First-principles data

Compound	Space group	experimental value	Functional	Remark	Result
CdCu	P4mm, #99	-	vdW-DF2	-	density of states within about 0.2 eV of the Fermi energy 0.291 states/eV per atom
AlVSi₂S₂	P4mm, #99	-	PBEsol	-	density of states within about 0.2 eV of the Fermi energy 0.576 states/eV per atom
MoGePt	I4mm, #107	-	PBEsol	doubtful	density of states within about 0.2 eV of the Fermi energy 0.208 states/eV per atom
face-centered cubic ruthenium	-	Ru (P63/mmc): shear modulus 172.6 GPa; Ru (hcp, P63/mmc): Young's modulus 413.8 GPa	PBE	-	density of states within about 0.2 eV of the Fermi energy 1.115 states/eV per atom; ⟨vF⟩ 6.632 10⁵ m/s; GH 189.0 GPa; polycrystalline Young's modulus (Hill) 469.8 GPa; C11 472.6 GPa; C12 220.0 GPa